DFT results

| crystal | symmetry | system | functional | calculated Kane energy EP of the lowest direct interband transition [eV] |
|---|---|---|---|---|
| tetragonal Sr₂LaNbN₄ | No. 114 | - | DFT-r2SCAN | 0.16 |
| tetragonal AlSbO₄ | No. 109 | - | DFT-r2SCAN | 0.00 |
| KIn3Se3 | Pnnm | - | DFT-r2SCAN | 0.50 |
| Cs2TlAs3P4 | Cc | gap: HSE06, wavelength: 589, thickness: 500 | r2SCAN+rVV10 | 0.01 |
| orthorhombic HgSO₄ | No. 63 | - | DFT-r2SCAN | 0.00 |
| InWO4 | C2/m | - | DFT-r2SCAN | 0.00 |
| rhombohedral CaGa₂Te₂S₂ | No. 166 | - | DFT-r2SCAN | 6.54 |
| orthorhombic CuNb₂HS₄ | No. 51 | gap: HSE06, wavelength: 589, thickness: 30 | DFT-r2SCAN | 0.70 |
| trigonal ZnAl₂Se₃ | No. 156 | - | DFT-r2SCAN | 2.66 |
| triclinic Ge₅As₄P₂₅ | No. 2 | gap: HSE06, wavelength: 589, thickness: 500 | r2SCAN+rVV10 | 0.99 |
| cubic Na₄SrBi₂ | No. 227 | - | DFT-r2SCAN | 10.93 |
| monoclinic Sr₃Ca₂YAlSn₅O₁₈ | No. 11 | gap: HSE06, wavelength: 589, thickness: 500 | DFT-r2SCAN | 0.25 |